Calculated properties

| Formula | Symmetry | System | Method | Remark | Result |
|---|---|---|---|---|---|
| Hf1 Pd4 Sc3 | #166 | - | r²SCAN+SOC | - | DOS within ~0.4 eV of EF 0.694 states/eV per atom |
| ZrCr6Ge6 | P6/mmm | (10-11) surface, 11.5 Å film | DFT (r2SCAN) | - | mean NN distance 2.473 Å; slab thickness between the outermost nuclei 10.50 Å; minimum interatomic distance 2.280 Å |
| S3 V2 | #167 | (10-11) face, 4.6 Å film | DFT (PBEsol) | - | total magnetic moment per atom 0.21 μ_B/atom |
| HfWSi2C4 | P3m1 | - | PET-MAD-S 1.6 (machine-learned potential) | - | lowest optical-branch frequency at the BZ center (negative for an imaginary mode) 77.68 cm⁻¹ |
| Mo8 Ru1 | #139 | (110) face, 6.6 Å film | WC | - | work function Φ 4.57 eV |
| Hg1 Se1 | #62 | neutral selenium-on-mercury antisite defect (Se_Hg), 32-atom cell, Hg-rich | PBEsol+D3 | doubtful: it includes the strain energy of another functional's geometry | formation energy 1.46 eV |
| Al4 Ga4 Se5 Te3 | #156 | neutral tellurium monovacancy (V_Te) (site 2 of 3), 48-atom cell | HSE06+D3(BJ) | - | theoretical largest energy gap near the Fermi level 0.571 eV; theoretical HOMO-LUMO gap 0.571 eV |
| Ga4 Mn2 Y1 | #139 | (101) face, 12.1 Å film | DFT (r2SCAN) | - | surface formation energy 0.96 J/m² |
| Co2 Fe8 Si1 | #12 | (100) face, 20.6 Å film | DFT (r2SCAN) | - | theoretical Eg 0.00 eV |
| Al7 Ba2 In1 Ir2 | #10 | - | DFT (r2SCAN) | - | formation enthalpy -0.53 eV/atom |
| Ag2 Al2 Ba1 | #129 | (100) face, 4.6 Å film | WC | - | DOS within ~0.2 eV of EF 0.563 states/eV per atom |
| O8 Ru1 Ta1 Ti1 V1 | #44 | - | MACE-MPA-0 (machine-learned potential) | - | Debye temperature from elastic constants 504.5 K |
| Br6 Ca2 Hg1 | #12 | 2D form, 4 layers | HSE06+D3(BJ) | - | theoretical Eg 3.14 eV |
| Pd2 Sb1 Y1 | - | (11-20)-oriented film, about 11 Å thick (on the ordered crystal's own axes), with Ag for the outermost Pd | SG4 | - | theoretical Eg 0.00 eV |
| RhZn | Pm-3m | (110) surface, 6.3 Å film | hybrid DFT (HSE06) | - | work function Φ 4.83 eV |
| zinc blende InP | - | titanium substitutional on indium (Ti_In), 1 in 16 | revPBE0 | - | total magnetic moment per cell 0.999 μB; largest single-site spin moment (m_max) 0.826 μB |
| Cd1 Hg1 Mg2 Se4 | #156 | lithium substitutional on cadmium (Li_Cd), 1 in 4 | WC | doubtful | total magnetic moment per cell 0.488 μB; largest single-site spin moment (m_max) 0.061 μB |
| CaAuGa | C2/m | - | DFT (PBEsol) | - | formation enthalpy -0.70 eV/atom |
| RuOsTe4 | P2/m | (110) surface, 9.6 Å film | DFT (r2SCAN) | - | theoretical Eg 0.36 eV |
| Pt4Cu3Al3 | P3m1 | - | WC | - | DOS within ~0.2 eV of EF 0.376 states/eV per atom |
| Hf3 Si1 | - | (111)-oriented film, about 7 Å thick, with Ti for the outermost Hf | hybrid DFT (HSE06) | - | total magnetic moment per atom 0.91 μ_B/atom |
| Co1 Sn1 | #194 | - | DFT (PBEsol) | - | V/N 16.5 Å³ per atom |
| Ba1 O2 Pb1 | #26 | - | MVS | doubtful | electron effective mass m* 0.54 mₑ |
| As1 Cd1 Na1 | #62 | (010) face, 8.9 Å film | DFT (r2SCAN) | - | VBM depth below vacuum 4.01 eV |